With r2SCAN+rVV10, we obtain for single Pb atom on suspended single-layer 1H-MoSe2 with one V_Se in the top face (transition state for permeation through the layer) a deformation energy of the sheet of 6.14 eV. Calculations on one lithium atom on an unsupported, defect-free monolayer of 1T-PtS2 (transition state for permeation through the layer) with r2SCAN+rVV10 yield a deformation energy of the sheet of 3.00 eV. Calculations on one chromium atom on an unsupported, defect-free monolayer of 1T-PtS2 (transition state for permeation through the layer) with r2SCAN+rVV10 yield a deformation energy of the sheet of 5.93 eV. With r2SCAN+rVV10, we obtain for one Pt atom on free-standing pristine monolayer h-BN, at 2% biaxial tension (transition state for permeation through the layer) a deformation energy of the sheet of 10.91 eV. With r2SCAN+rVV10, we obtain for single Cr atom on freestanding 1T-HfSe2 monolayer with one Se vacancy in the top Se layer (transition state for permeation through the layer) a deformation energy of the sheet of 0.35 eV. With r2SCAN+rVV10, we obtain for one Na atom on free-standing pristine monolayer h-BN, at 6% biaxial tension (transition state for permeation through the layer) a deformation energy of the sheet of 8.95 eV. Calculations on Na single atom + V_S(top) + V_S(bottom), nearest pair, in free-standing 1T-ZrS2 monolayer (transition state for permeation through the layer) with r2SCAN+rVV10 yield a deformation energy of the sheet of 1.98 eV. With rev-vdW-DF2, we obtain for single Cs atom on suspended single-layer 1H-TaS2 with one V_S in the top face (transition state for permeation through the layer) a deformation energy of the sheet of 6.19 eV. With r2SCAN+rVV10, we obtain for single Ru atom on suspended single-layer 1H-WS2 with one V_S in the top face (transition state for permeation through the layer) a deformation energy of the sheet of 6.65 eV. Calculations on Pd single atom + V_S(top) + V_S(bottom), nearest pair, in free-standing 1T-SnS2 monolayer (transition state for permeation through the layer) with r2SCAN+rVV10 yield a deformation energy of the sheet of 0.98 eV. With r2SCAN+rVV10, we obtain for W adatom on free-standing single-layer 1H-MoS2 under 2% biaxial tensile strain, with one S vacancy in the top face and one in the bottom face as close as possible (transition state for permeation through the layer) a deformation energy of the sheet of 3.09 eV. With r2SCAN+rVV10, we obtain for one Co atom on free-standing monolayer 1T-SnS2 with two S vacancies, one in each face and as close as they can be (at the transition state for passing through) a deformation energy of the sheet of 1.44 eV. With r2SCAN+rVV10, we obtain for an isolated Ir adatom on free-standing 1H-phase monolayer MoS2 with one S vacancy in the top surface, strained biaxially by +6% (tensile) (transition state for permeation through the layer) a deformation energy of the sheet of 2.29 eV. Calculations on Zr adatom on pristine freestanding monolayer h-BN (transition state for permeation through the layer) with r2SCAN+rVV10 yield a deformation energy of the sheet of 13.29 eV. Calculations on one Nb atom on free-standing graphene with a divacancy whose 4 rim atoms are replaced by O (at the transition state for passing through) with r2SCAN+rVV10 yield a deformation energy of the sheet of 4.59 eV. With r2SCAN+rVV10, we obtain for one Ne atom on free-standing graphene with a six-atom hole (one ring) (at the penetration transition state) a deformation energy of the sheet of 0.00 eV, a net spin moment of 0.00 μB, a size of the largest atomic moment that opposes the main one (in its PAW sphere) of 0.59 μB and a size of the largest atomic moment (in its PAW sphere) of 0.59 μB.